Formula	System	Functional	Remark	Ta 4f core-level shift relative to the free TaF$_5$ molecule (solid BE from E$_F$, molecular BE from E$_{vac}$) [eV]	E$_B$(Ta 4f) − mean E$_B$(Ta 4f, electrode interior) [eV]	Ta 4f core-level shift in the initial-state approximation, referenced to the mean line inside the electrode [eV]	Final-state component of the Ta 4f CLS (vs. mean line in the electrode interior) [eV]
amorphous HfO2 between TaN(001) electrodes with 4.8 more O per nm²	Ta atom (bonded to 6 N at 2.16 to 2.37 Å and 2 Ta at 2.75 to 2.78 Å; 4.3 Å into the electrode from the electrode's outer plane) in a stack	PBEsol ΔSCF on r2SCAN geometries	atoms' shifts narrowly missed their lab check; one small model of the interface; the stack has a lower, rebuilt form	-11.43	-0.04	-0.10	0.06